formula; space group; case; theory; remark; result
Hf1 N5 Ti2 Zr2; Immm; (001) face, 15.6 Å thick layer; PET-OMat-S (machine-learned potential); -; surface energy 2.21 J/m²
GdCo2B2; -; (101) film, about 10 Å thick, with Ir for the outermost Co; GGA-PBEsol; -; work function 5.14 eV
Au1 Ni1 Te4; P2/m; neutral interstitial H (H_i), 24-atom supercell; BEEF-vdW; -; density of states within about 0.4 eV of the Fermi level 0.497 states/eV per atom
C3 Ta2 Ti1 V1; R3m; neutral native Ta interstitial (Ta_i), 28-atom cell, chemical potentials of the pure elements; r²SCAN+D3(BJ)-ATM+SOC; doubtful: it includes the strain energy of another functional's geometry; formation energy 5.11 eV
Bi3 S6 Sc1; P2_1/m; -; PET-OMAD-S+D3(BJ) (machine-learned potential); -; "shear modulus (Hill average) 14.56 GPa; Young's modulus (Hill average) 40.35 GPa; Poisson's ratio (Hill average) 0.386; longitudinal speed of sound in a polycrystal 3.498 km/s; transverse speed of sound in a polycrystal 1.508 km/s; elastic Debye temperature 179.9 K"
Gd2 O5 Zr1; Cmcm; -; SevenNet-l3i5 (machine-learned potential); -; lowest optical phonon at the zone centre (negative if imaginary) 79.02 cm⁻¹
Cr2 Ge1 Mn1 Se6; R3; neutral native Cr interstitial (Cr_i), 30-atom cell, chemical potentials of the pure elements; r²SCAN; -; formation energy -1.36 eV
Ge1 P1 Sb1 Zn1; I2_12_12_1; -; mBEEF; -; volume 24.0 Å³ per atom